{"formula": "superlattice of alternating (110) layers of rock-salt MgO and BeO", "case": "alternating 2 and 2 cation layers, zero stress, space group P1, pseudocubic axes with a ≤ b", "xc": "PBEsol on r²SCAN+rVV10 geometries", "remark": "not checked against measurements; the rock-salt cell is probably only metastable", "mean Born effective charge of O along a [e]": -1.91, "mean Born effective charge of O along b [e]": -1.91, "mean Born effective charge of O along c [e]": -1.86}
{"formula": "perovskite-type SrHfO3 co-doped on the Hf sublattice with 1 Mg and 2 Nb per 8 formula units", "case": "lowest-energy config. found, stress = 0, SG P-1, pseudocubic a ≤ b ≤ c", "xc": "PBEsol on r²SCAN+rVV10 geometries", "remark": "not checked against measurements", "mean Born effective charge of O along a [e]": -2.75, "mean Born effective charge of O along b [e]": -2.71, "mean Born effective charge of O along c [e]": -2.73}
{"formula": "rutile TiO2 supercell of 16 formula units with 3 Ti replaced by Ga and another 1 Ga added interstitially", "case": "most stable ordering identified (P1), optimized at zero stress, undistorted rutile axes labeled so that a ≤ b", "xc": "PBEsol on r²SCAN+rVV10 geometries", "remark": "not checked against measurements; the rutile cell can't hold a distortion that may lower it", "mean Born effective charge of O along a [e]": -2.60, "mean Born effective charge of O along b [e]": -2.58, "mean Born effective charge of O along c [e]": -3.20}
{"formula": "anatase TiO2 co-doped with 1 Pb on Ti and 2 F on O sites per 8 formula units", "case": "lowest in energy of the arrangements tried, relaxed to σij = 0, P-42m space group, indexed on the ideal anatase cell with a ≤ b", "xc": "PBEsol on r²SCAN+rVV10 geometries", "remark": "not checked against measurements", "mean Born effective charge of O along a [e]": -3.00, "mean Born effective charge of O along b [e]": -3.00, "mean Born effective charge of O along c [e]": -2.97, "mean Born effective charge of F along a [e]": -2.25, "mean Born effective charge of F along b [e]": -2.25, "mean Born effective charge of F along c [e]": -0.97}